Simulation summary

Compound	Symmetry	System	Theory	Density of states within about 0.4 eV of the Fermi level [states/eV per atom]
Pd5CuSn2	Pbam	neutral vacancy on the palladium sublattice (site 1 of 3), supercell of 32 atoms	PBEsol	0.364